DFT results

r2SCAN meta-GGA gives CrRh$_{2}$Ir$_{5}$ (I4/mmm, No. 139) a Curie temperature T$_{C}$ of 581 K, a mean-field transition temperature T$_{MF}$ of 734 K, a T$_{CW}$ of 734 K and a magnon energy bandwidth of 249 meV.